Q: What does optB88-vdW//rev-vdW-DF2 give for CHCHC(CCH)CHC adsorbed on Ru(10-15) (remark: the same calculation in rev-vdW-DF2 missed its lab check)?
A: The ΔE_f [CH4(g)/H2(g) reference] is 6.50 eV.

Task: estimate the optB88-vdW//rev-vdW-DF2 result for CH3CH2CH2C on Si-terminated HfSi(210) (b < c < a setting) (remark: the same calculation in rev-vdW-DF2 missed its lab check).
Answer: ΔE_f [CH4(g)/H2(g) reference] 2.67 eV

Task: estimate the DD-PBE0 result for substitutional F at the O site in a-InGaZnO with In:Ga:Zn = 3:2:1 (at an O site originally bonded to Ga at 1.84 Å, In at 2.08 Å, In at 2.11 Å, Fermi level at the conduction band minimum, against ½F2 and ½O2) (remark: a learned potential made the glass; not checked against measurements; one site in one model).
Answer: formation energy of the defect in the +1 charge state -0.75 eV

Task: estimate the optB88-vdW//rev-vdW-DF2 result for SiH3 adsorbed on Si-terminated NiSi2(111) (remark: the same calculation in rev-vdW-DF2 missed its lab check).
Answer: ΔE_f [SiH4(g)/H2(g) reference] -0.67 eV